First-principles data

layered TiLiO₂, (112̄0) facet, 4.3 Å thick film by r2SCAN → surface energy σ 1.7 J/m^2
InScN₂ [R3̄m], (112̄0) facet, 4.9 Å thick film by PBEsol → surface energy σ 2.4 J/m^2
Nb2AsP [Imm2], (100) surface, 8.4 Å film by SevenNet-0 (machine-learned potential) → surface energy σ 1.9 J/m^2
AlLaO₃ [I4/mcm], (100) facet, 8.1 Å thick film by PBE → surface energy σ 1.2 J/m^2
NbP [I4₁md], (110) facet, 8.2 Å thick film by PBE (remark: doubtful: it includes the strain energy of another functional's geometry) → surface energy σ 2.2 J/m^2
Sn₂SSe [Pmn2₁], (100) facet, 4.1 Å thick film by PBE → surface energy σ 0.2 J/m^2
TiMoC [P3m1], (11-20) surface, 7.5 Å film by PBE → surface energy σ 2.9 J/m^2
atokite (SnPd₃), (111) facet, 6.9 Å thick film by SCAN (remark: doubtful: it includes the strain energy of another functional's geometry) → surface energy σ 1.3 J/m^2
NiAgIn4 [I422], (100) surface, 13.6 Å film by PBE → surface energy σ 0.5 J/m^2
ZrHfO₄ [Cmmm], (010) facet, 3.5 Å thick film by WC (remark: doubtful: it includes the strain energy of another functional's geometry) → surface energy σ 2.0 J/m^2
In₂NP [P3m1], (112̄0) facet, 5.8 Å thick film by LDA (remark: doubtful: it includes the strain energy of another functional's geometry) → surface energy σ 0.7 J/m^2
Ni₂CoFe₃ [C2/m], (010) facet, 3.6 Å thick film by SevenNet-0 (machine-learned potential) → surface energy σ 1.8 J/m^2